Calculated properties

Formula & Space group & measured & Method & Remark & Formation energy from the elements [eV per atom] \\
\hline
Ge3Sn & P-4m2 & - & PET-OMAD-S (machine-learned potential) & - & 0.04 \\
Be2ZnAs2 & P3m1 & - & r2SCAN & - & -0.07 \\
Ga2AlNAs2 & Cm & - & r2SCAN & - & -0.46 \\
Cr5Ru3 & P4/mmm & - & LDA & - & 0.15 \\
Zr3IrRhNiAl3 & P-6 & - & r2SCAN & - & -0.88 \\
Rb2AuCuTe2 & P-6m2 & - & PBEsol & - & -0.57 \\
AgInSeS & I2_12_12_1 & - & PBEsol & - & -0.40 \\
KGaC2O6 & R-3 & - & r2SCAN & - & -1.79 \\
CuIn2 & Fm-3m & - & PBEsol & - & -0.03 \\
Rb2KNaAu4Se2S2 & Imm2 & - & PBEsol & - & -0.65 \\
CGeSi3 & R3m & - & HSE06 & - & 0.39 \\
RbAlTe2 & I4/mcm & - & PBEsol & - & -0.76 \\
Y2O3 (yttrium sesquioxide) & R-3c & Y2O3 (Ia-3): formation enthalpy = -440 kcal/mol (298 K) & LDA & doubtful: it includes the strain energy of another functional's geometry & -3.91 \\
FrBaF3 & R3c & - & r2SCAN & - & -3.57 \\
Ir2In2B & Immm & - & r2SCAN+SOC & - & -0.26 \\
Sc8Zr2MgZn & I4/mmm & - & MS-PBEl & doubtful: it includes the strain energy of another functional's geometry & -0.03 \\
GeS2O8 & C2/m & - & PBEsol+D3(BJ) & - & -1.37 \\
Mg6ZrO8 & Fm-3m & - & PBEsol & - & -2.84 \\
Ti2FeH2 & I4/mmm & - & HSE06 & - & -0.25 \\
ZnTiO3 (zinc metatitanate) & Cmc2_1 & ZnTiO3 (R-3): formation enthalpy = -309.1 kcal/mol (298 K) & HSE06 & doubtful: it includes the strain energy of another functional's geometry & -2.47 \\
Al2BP3 & Imm2 & - & HSE06 & - & -0.48 \\
Sr2Ca & R-3m & - & PBEsol & - & 0.02 \\
Cu2GeS2Se & Imm2 & - & r2SCAN & - & -0.40 \\
In2AlNSb2 & P3m1 & - & optB86b-vdW & doubtful: it includes the strain energy of another functional's geometry & 0.06 \\
AlSc2Zr & P4/mmm & - & PET-MAD-S 1.6 (machine-learned potential) & - & -0.26 \\
Mo2N (dimolybdenum nitride) & P-31m & Mo2N (phase not stated): formation enthalpy = -19.5 kcal/mol (298.15 K, combustion calorimetry) & rSCAN & doubtful: it includes the strain energy of another functional's geometry & -0.37 \\
MgLa2TiO6 & C2/m & - & PBEsol & - & -3.34 \\
TaWIr10 & C2/m & - & r2SCAN & - & -0.35 \\
CdTl4Sb4Te & R3m & - & HSE06 & - & -0.04 \\
V3MoSe2Te6 & P3m1 & - & LDA & doubtful: it includes the strain energy of another functional's geometry & -0.37 \\
LaPtGe & I4_1md & - & vdW-DF-cx & doubtful: it includes the strain energy of another functional's geometry & -1.05 \\
Sc2HfZn6 & P6/mmm & - & rVV10 & doubtful: it includes the strain energy of another functional's geometry & -0.30 \\